DFT results

We ran PBEsol on vacancy-mediated copper diffusion on the beryllium sublattice in wurtzite beryllia (path: the lowest for long-range travel within one plane, charge -2) (remark: not checked against measurements) and found that its E$_{m}$ is 1.84 eV.

We ran HSE06 on P$_\text{O}$ in rutile (titania) (remark: this charge state isn't settled) and found that its nearest-neighbour distance d$_{NN}$ of P (neighbour: Ti), charge -1 is 2.32 Å and its P displacement from the ideal lattice site, charge state -1 is 0.62 Å.

We ran ωB97M-V//ωB97X-D3(BJ) on the gas-phase dissociative ionization e⁻ + BMe2(NCO) → BMe(NCO)⁺ + CH3 + 2 e⁻ (remark: not checked against measurements) and found that its thermodynamic threshold energy at 0 K is 10.53 eV.

We ran r2SCAN on cleavage through a sheet of interstitial H in the (10-10) plane of Si3N4 (P63/m) (β-Si3N4-type structure, 4.53 H per nm² or 1 per primitive cell of the plane, neutral cell, cut between atomic planes 1.24 Å apart, with Si outermost on both sides) (remark: not checked against measurements; may depend on the slab's thickness) and found that its change in relaxed cleavage energy per hydrogen atom (energy of segregation from the crystal to the cleaved surface, negative means embrittlement) is -4.61 eV, its relative change in relaxed W$_{sep}$ vs. the pure crystal is -67.9 % and its relaxed W$_{sep}$ (total for the two surfaces) is 1.582 J/m^2.

We ran LAK on H_i in a stack of amorphous Al$_{2}$O$_{3}$ between W(110) electrodes at 6.2 excess O per square nanometre (3.8 Å inside the electrode from interface 1, 8.8×10¹³ per cm²) (remark: one site in one model; only its sign was checked against measurements) and found that its ΔΦ$_{B}$,n (> 0 when the effective work function increases) is 0.02 eV.

We ran rev-vdW-DF2 on TaBr4 adsorbed on Si-terminated TaSi2(10-12) and found that its d$_{min}$(Ta–Si), adsorbate Ta to surface Si is 2.52 Å, its nearest-neighbor distance from adsorbate Ta to surface Ta is 3.06 Å, its d$_{min}$(Br–Si), adsorbate Br to surface Si is 2.40 Å, its d$_{min}$(Br–Ta), adsorbate Br to surface Ta is 2.78 Å and its longest Ta–Br bond in the adsorbed species is 2.99 Å.

When the dissociation of SiCl$_{4}$* into SiCl$_{3}$* and Cl* on the Si-terminated HfSi(210) surface (lattice parameters b < c < a) is calculated with rev-vdW-DF2 (remark: not checked against measurements), the reaction energy with each species adsorbed separately is -2.24 eV.

We ran optB88-vdW//rev-vdW-DF2 on the CHCHCHCHCHC + O → CCHCHCHCHC + OH reaction with all species adsorbed on Rh(111) (remark: the same calculation in rev-vdW-DF2 missed its lab check) and found that its reaction barrier referenced to the separately adsorbed reactants is 1.39 eV.